First-principles data

Compound & Space group & Functional & Free-carrier plasma frequency [eV] & r.m.s. Fermi speed [×10⁵ m/s] & Electrical resistivity times electron MFP [×10⁻¹⁶ Ω m²] & Lowest plasma frequency ω$_p$ [eV] & Maximum plasma frequency [eV] & ρ$_{0λ}$ along the best axis [×10⁻¹⁶ Ω m²] \\
\hline
orthorhombic MgZnSi & Pnma, #62 & r2SCAN & 3.20 & 5.49 & 28.6 & 2.92 & 3.57 & 24.7 \\
trigonal Co$_2$Al$_2$Ge & P$\bar{3}$m1, #164 & r2SCAN & 4.82 & 4.49 & 10.2 & 3.79 & 5.27 & 8.53 \\